Simulation summary

formula, symmetry, system, functional, remark, net magnetization [μB/atom]
Na2AuCoO4, No. 8, -, OFR2, -, 0.00
PbMn2I6, No. 12, -, PBEsol0, -, 1.11
Ag2RuBr6, No. 148, -, PBEsol+SOC, -, 0.20
MnPd2PtO6, Cmmm, "+1.5% biaxial strain in the (001) plane, other dimensions held", WC, -, 0.43
Sr2FeAuP2, No. 187, -, DFT-HSE06, not the ground state, 0.56
Y2CrN, R-3m, -, DFT (LDA), -, 0.95
NiGeF6, R-3, -, DFT (LDA), -, 0.25
Ta2AlCo5, No. 21, -, optB86b-vdW, -, 0.23